DFT results

* insertion of Al(SiH₃) into the H₃Si–Br bond: CCSD(T) (Psi4, basis: cc-pV(T+d)Z) binding energy of the pre-reaction complex 12.55 kJ mol⁻¹